According to rev-vdW-DF2 on r2SCAN+rVV10 geometries, a single Ga adatom on suspended graphene containing a divacancy with its 4 edge atoms alternately replaced by N and O (remark: not checked against measurements) has an Eb for penetration through the sheet, from the landing site of 2.14 eV.
At the HSE06+rVV10 on r2SCAN+rVV10 geometries level, single Ni atom on freestanding h-BN monolayer with a 21.8° tilt grain boundary of pentagon-heptagon (5-7) pairs containing N-N bonds (remark: not checked against measurements) shows an Ea for penetration of the sheet from above, from the landing site of 2.41 eV and a through-layer migration barrier for an atom landing on the lower face, relative to its landing site of 2.41 eV.
According to RPBE on r2SCAN+rVV10 geometries, a lone Fe atom on a free-standing graphene membrane with a 21.8° tilt grain boundary consisting of pentagons and heptagons (remark: not checked against measurements) has an Eb for penetration through the sheet, from the landing site of 3.73 eV.
According to HSE06+rVV10 on r2SCAN+rVV10 geometries, a single Rh atom on unsupported pristine trigonal-prismatic (1H) monolayer MoS2 at 2% equibiaxial tensile strain (remark: not checked against measurements) has an Eb for penetration through the sheet, from the landing site of 2.68 eV.
At the r2SCAN+rVV10 level, one W atom on free-standing monolayer 1T-HfSe2 with two Se vacancies, one in each face and as close as they can be (remark: not checked against measurements; may not be converged; the empty opening is metastable; assumes that the spin changes freely) shows an Eb for penetration through the sheet, from the landing site of 0.98 eV.
According to RPBE on r2SCAN+rVV10 geometries, one Ag atom on free-standing graphene with a four-atom hole (one C and its three neighbours) (remark: not checked against measurements; leaving the opening costs more) has an Eb for penetration through the sheet, from the landing site of 0.14 eV.
At the RPBE on r2SCAN+rVV10 geometries level, single Zn atom on free-standing graphene with a six-atom vacancy (one ring removed) whose 6 edge atoms are substituted by O (remark: not checked against measurements) shows an Eb for penetration through the sheet, from the landing site of 0.84 eV.
At the HSE06+rVV10 on r2SCAN+rVV10 geometries level, one Ta atom on free-standing monolayer 1T-PtS2 with one S vacancy in the upper face (remark: not checked against measurements; may not be converged; a trap on the path costs more to leave; from below, a trap on the path costs more to leave; assumes that the spin changes freely) shows an Ea for penetration of the sheet from above, from the landing site of 3.75 eV and a through-layer migration barrier for an atom landing on the lower face, relative to its landing site of 0.13 eV.
At the rev-vdW-DF2 on r2SCAN+rVV10 geometries level, one Ti atom on suspended single-layer 1H-MoS2 with a vacancy cluster of one Mo plus its six nearest-neighbour S atoms (remark: not checked against measurements; the top is a crossing of two electronic states; the empty opening is metastable; assumes that the spin changes freely; leaving the opening costs more) shows an Eb for penetration through the sheet, from the landing site of 0.22 eV.
At the rev-vdW-DF2 on r2SCAN+rVV10 geometries level, V adatom on substrate-free graphene with a V2 (divacancy) defect (remark: not checked against measurements; leaving the opening costs more) shows an Eb for penetration through the sheet, from the landing site of 0.98 eV.
At the HSE06+rVV10 on r2SCAN+rVV10 geometries level, free-standing pristine h-BN monolayer with one Ca adatom (remark: not checked against measurements) shows an Eb for penetration through the sheet, from the landing site of 8.33 eV.
According to HSE06+rVV10 on r2SCAN+rVV10 geometries, single Hf atom on freestanding h-BN monolayer with a 21.8° tilt grain boundary of pentagon-heptagon (5-7) pairs containing B-B bonds (remark: not checked against measurements; an electronic state is unsure; from below, a trap on the path costs more to leave) has an Ea for penetration of the sheet from above, from the landing site of 2.73 eV and a through-layer migration barrier for an atom landing on the lower face, relative to its landing site of 2.60 eV.